1. Ti3V3Sb2 [Pmm2]: DFT (r2SCAN) states at Fermi level with spin-orbit coupling 1.05 per eV per atom
2. Al1 Cr1 Se3 [Pnma, orthorhombic]: DFT (r2SCAN) quadrupole coupling size (Cr) 3.06 MHz, highest NQR line (Cr) 1.65 MHz
3. Cr2 S2 Sb1 [P21/m, monoclinic]: DFT (r2SCAN) volume 19.9 Å³ per atom
4. La2In3Al2 [C2/m]: DFT (r2SCAN) quadrupole coupling size (Al) 7.05 MHz, highest NQR line (Al) 1.96 MHz